r2SCAN gives Hf₂AlN (R3̄m, rhombohedral) a resistivity–mean free path product along the worst axis of 16.0 ×10⁻¹⁶ Ω m².
r2SCAN+rVV10 gives Y5Bi2 (C2/c) a total spin moment M_spin with spin–orbit coupling (SOC) of 2.71 μB per formula unit.
r2SCAN+rVV10 shifted to the HSE06 gap gives InPaSe₃ (Cmcm, orthorhombic) a calculated absorption threshold measured from the band-gap energy of 0.37 eV, a direct absorption onset at α = 10 μm⁻¹ of 2.07 eV, a direct-transition absorption coefficient α(589 nm) of 14 per μm and a theoretical maximum power conversion efficiency of a 0.5 μm thick solar cell from direct absorption of 19.7 %.
HSE06 predicts that C26H28Cl2N4O2RuS2 (C2) has a calculated min. direct gap of 3.12 eV and a calculated band gap with SOC of 3.00 eV.
r2SCAN predicts that Ba₂Mg₁₅Zn₂ (R3̄m, rhombohedral) has a Ba 5d projected DOS at the Fermi level (states/eV per Ba atom) of 1.30 and a Zn 3d projected DOS at the Fermi level (states/eV per Zn atom) of 0.003.
r2SCAN predicts that NbMo₄Ir₅ (P4/mmm, tetragonal) has a mean Nb Bader volume of 12.7 Å³, a mean Mo Bader volume of 12.6 Å³ and a mean Ir Bader volume of 17.3 Å³.
r2SCAN gives FeTi₅N₆ (C2/m, monoclinic) a V/N of 9 Å³/atom.
r2SCAN predicts that Hf₃Ti₃NiSb₂ (P6̄2m, hexagonal) has a N(EF) with SOC of 0.46 per eV per atom.
r2SCAN+U predicts that Sr3Fe2RhO9 (P4/mmm) has a Sr 4d projected DOS at the Fermi level (states/eV per Sr atom) of 0.015, a Fe 3d projected DOS at the Fermi level (states/eV per Fe atom) of 0.12, a Rh 4d projected DOS at the Fermi level (states/eV per Rh atom) of 0.88 and an O 2p projected DOS at the Fermi level (states/eV per O atom) of 0.17.
r2SCAN predicts that Sc4Cu2AuAl (R-3m) has a principal component of the electric field gradient at the copper site of 1.19 ×10²¹ V/m², an electric field gradient asymmetry η at the copper nucleus of 0.00, a magnitude of e²qQ/h at the Cu site of 6.32 MHz, a highest ν_NQR(Cu) of 3.16 MHz, a principal component of the electric field gradient at the aluminum site of -0.68 ×10²¹ V/m² and an electric field gradient asymmetry η at the aluminum nucleus of 0.00.
r2SCAN predicts that Sr₆Fe(CN₂)₂N₃ (P2₁2₁2, orthorhombic) has a volume dependence of the magnetic moment, ∂ln m/∂ln V of 0.10 and a bulk modulus of elasticity of 61.1 GPa.
r2SCAN predicts that Ti2MnRh3 (Cmmm) has a reflectance at 450 nm of 55 %, a reflectance at 550 nm of 51 %, a reflectance at 633 nm of 53 % and a reflectance at 650 nm of 53 %.
r2SCAN predicts that La₃Ni₇Ru₂ (R3̄m, rhombohedral) has an incompressibility of 131 GPa.
r2SCAN predicts that La₃Pd₄Ga₄ (Immm, orthorhombic) has a Ga 4s PDOS per atom integrated over occupied states of 1.1, an occupied Ga 4s band centre relative to EF of -6.43 eV, a Ga 4p PDOS per atom integrated over occupied states of 2.0 and an occupied Ga 4p band centre relative to EF of -2.63 eV.
r2SCAN gives Zr2NiGa8 (P4/mmm) a V/N of 16 Å³/atom.
r2SCAN predicts that Cu3Ag2Al2 (C2/m) has a V/N of 14 Å³/atom.